{"compound": "InGaZnO4 with an amorphous structure", "system": "O atom (bonded to 1 Ga and 3 Zn; 2.62 Å from the defect) at an O vacancy holding one H (charge -1; as H on metal; the missing O was bonded to 1 In, 1 Ga and 2 Zn; nearest metals Ga at 1.7 Å, Zn at 2.0 Å, Zn at 2.4 Å, In at 3.1 Å and Ga at 3.2 Å)", "method": "r2SCAN", "remark": "such values missed their lab check; a learned potential made the glass; it may ionize in a larger cell; metals trap two of the electrons, and in HSE06 such forms are almost never as stable as charge +1; the sign means little, as η is near 1", "oxygen-17 quadrupolar coupling C_Q [MHz]": -1.61, "asymmetry parameter η of the electric field gradient tensor": 0.98}